First-principles data

1. trigonal barium strontium iridium oxide BaSr$_{3}$Ir$_{2}$O$_{9}$ in P$\bar{3}$m1, trigonal: MACE-MPA-0 (machine-learned potential) (remark: doubtful: the cell and its end members may not have kept one structure) ΔH$_{mix}$ relative to Ba$_{4}$Ir$_{2}$O$_{9}$ (P$\bar{3}$m1) and Sr$_{4}$Ir$_{2}$O$_{9}$ (P$\bar{3}$m1) 36.86 meV atom⁻¹